First-principles data

amorphous InGaZnO4 (cooled at 3 K/ps), O atom (bonded to 1 In, 1 Ga and 2 Zn at 1.83 to 2.31 Å), defect-free, quenched sample 7 by HSE06 on r2SCAN geometries (remark: such values missed their lab check; a learned potential made the glass) -> nuclear quadrupole coupling constant C_Q of ¹⁷O 3.15 MHz